{"formula": "BiRhBr6", "sg": "C2", "case": "sheet, 3 layers", "xc": "r2SCAN+rVV10", "remark": "doubtful", "hole mass (harmonic mean over directions) [m_e]": 2.938}
{"formula": "Ag2CdGeTeS3", "sg": "P1, no. 1", "xc": "r2SCAN meta-GGA", "remark": "doubtful", "hole mass (harmonic mean over directions) [m_e]": 0.395}
{"formula": "ScBiSb2Se6", "sg": "Cm, no. 8", "case": "sheet, 1 layer", "xc": "r2SCAN+D3(BJ)", "hole mass (harmonic mean over directions) [m_e]": 0.918}
{"formula": "Sr2ZnO2I2", "sg": "I4/mmm, no. 139", "case": "sheet, 3 layers", "xc": "rVV10", "hole mass (harmonic mean over directions) [m_e]": 0.508}